Calculated properties

Task: estimate the PET-OMAD-S (machine-learned potential) result for BaLa₂Ru₆Sb₆ in Fmmm.
Answer: E_form -0.4 eV atom⁻¹